According to DFT (PBEsol), ScB4P5 (I-4) has a ΔE_f of -0.24 eV per atom. According to r2SCAN meta-GGA, strontium platinum bromide (SrPtBr6) (R-3) has a ΔE_f of -1.21 eV per atom. According to HSE06 hybrid DFT, the Co-Pd-Ni-Au compound CoPd4Ni2Au (P4mm) (remark: doubtful: it includes the strain energy of another functional's geometry) has a ΔE_f of -0.21 eV per atom. According to DFT (PBEsol), AgAuGaBO4 (I-4) has a ΔE_f of -1.21 eV per atom. According to BLYP, Y2O (P-3m1) has a ΔE_f of -1.93 eV per atom. According to r2SCAN meta-GGA, the Hf-Mn-Ir compound HfMnIr (Imma) (remark: doubtful: it includes the strain energy of another functional's geometry) has a ΔE_f of -0.72 eV per atom. At the DFT (PBEsol) level, the U-Cd compound UCd (P4/mmm) shows a ΔE_f of 0.28 eV per atom. At the vdW-DF3-opt1 level, ordered Ge0.375Sn0.625 (Fmm2) (remark: doubtful: it includes the strain energy of another functional's geometry) shows a ΔE_f of 0.04 eV per atom. At the optB88-vdW level, ordered MoPtS2.5Te1.5 (P3m1) (remark: doubtful: it includes the strain energy of another functional's geometry) shows a ΔE_f of -0.22 eV per atom. At the PET-MAD-S 1.6 (machine-learned potential) level, CsSnI2Br (Pmmm) shows a ΔE_f of -1.26 eV per atom. According to vdW-DF2, ZrSPo (Pnma) has a ΔE_f of -1.20 eV per atom. According to MACE-MPA-0 (machine-learned potential), lanthanum platinum phosphide (LaPt2P) (Cmmm) has a ΔE_f of -1.10 eV per atom. At the SevenNet-0 (machine-learned potential) level, calcium cobalt ruthenium germanide (CaCoRuGe2) (F222) (ordered, space group F222) shows a ΔE_f of -0.51 eV per atom. According to DFT (PBEsol), ordered Ga0.5Al0.5As0.25Sb0.75 (Fmm2) (ordered, space group Amm2) has a ΔE_f of -0.16 eV per atom. At the DFT-LDA level, cobalt nickel ruthenium germanide (CoNi4Ru2Ge4) (P3m1) (remark: doubtful: it includes the strain energy of another functional's geometry) shows a ΔE_f of -0.15 eV per atom. At the PET-OMat-S (machine-learned potential) level, Zn2Pb3S3Se2 (R-3m) shows a ΔE_f of -0.47 eV per atom. According to HSE06 hybrid DFT, the Ti-Co-Cu-Al compound Ti4CoCu8Al3 (P4/mmm) (remark: doubtful: it includes the strain energy of another functional's geometry) has a ΔE_f of -0.13 eV per atom. According to DFT (PBEsol), NiSbO2 (C222_1) (ferromagnetically ordered) has a ΔE_f of -0.89 eV per atom. At the optB88-vdW level, TaPt4Se8Te2 (P3m1) (remark: doubtful: it includes the strain energy of another functional's geometry) shows a ΔE_f of -0.32 eV per atom. According to r2SCAN meta-GGA, YPdAl5 (P4/mmm) has a ΔE_f of -0.56 eV per atom. At the HSE06 hybrid DFT level, MgMn2SeTe2 (Immm) (remark: not the ground state; doubtful: it includes the strain energy of another functional's geometry) shows a ΔE_f of -0.82 eV per atom. At the optB86b-vdW level, manganese mercury carbide (Mn2HgC) (R-3m) (remark: doubtful: it includes the strain energy of another functional's geometry) shows a ΔE_f of 0.03 eV per atom. At the HSE06 hybrid DFT level, Au2GaS3 (Cc) (remark: doubtful: it includes the strain energy of another functional's geometry) shows a ΔE_f of -0.18 eV per atom. According to MACE-MPA-0 (machine-learned potential), the V-Mn-Co compound V5MnCo4 (P4/mmm) (remark: doubtful: it relaxed to a cell whose proportions differ from the given one's by over 8%) has a ΔE_f of -0.11 eV per atom.